First-principles data

- AuIn2SnBi [P3m1, no. 156]: DFT-HSE06 (remark: doubtful: it includes the strain energy of another functional's geometry) formation energy from the elements -0.02 eV per atom
- Ir2Ni2Cu2AlGa5 [I4mm], at 16 GPa: SCAN+rVV10 electronic DOS in a window of about ±0.4 eV centered on the Fermi energy 0.234 states/eV per atom
- Y3PtCd2 [P-3m1]: vdW-DF cell volume per atom 24.6 Å³ per atom
- Pt3Ni3GeSi2 [I-4m2, no. 119]: MACE-MPA-0 (machine-learned potential) single-crystal elastic constant C44 45.72 GPa, Poisson's ratio (Hill) 0.392, polycrystalline P-wave velocity 4.407 km/s, polycrystalline shear wave velocity 1.858 km/s, θD from the mean sound velocity 255.7 K